Crystal  Symmetry  Case  Theory  Result
AgIn₂PSe₂  No. 119  +1% biaxial strain parallel to (001), zero out-of-plane strain  optPBE-vdW  lowest optical phonon at the zone centre (negative if imaginary) 27.67 cm⁻¹
Cs₂S₃SeSrZn₂  No. 8  -  GGA-PBEsol  mean electron mass 0.27 electron masses